Simulation summary

Compound, Symmetry, Case, Method, Density of states within about 0.2 eV of the Fermi level [states/eV per atom]
MoSi2-type Au₂Al, I4/mmm, "(101)-oriented surface, 6.2 Å film", r2SCAN+SOC, 0.355
orthorhombic Hf2 N1 Ti1, Immm, "(100)-oriented surface, 11.3 Å film", DFT-r2SCAN, 0.836
tetragonal Pd2 Zn5, P4/mbm, "(100)-oriented surface, 8.7 Å film", DFT-PBEsol, 0.391
LaIrSn3, I4mm, "(100) surface, 4.8 Å film", optB88-vdW, 0.856